DFT-PBEsol predicts that R8 Si (R-3) has a unit-cell edge length a of 9.379 angstrom, a c-axis lattice parameter of 5.610 angstrom, a crystal density of 2.619 g/cm^3 and an average nearest-neighbor distance of 2.362 angstrom. When Si (phase not stated) is measured, the density is 2.33 g/cm³ (77 K).

DFT-PBE gives RbAgAu6S4 (Cm) an atomic volume of 28 Å³/atom.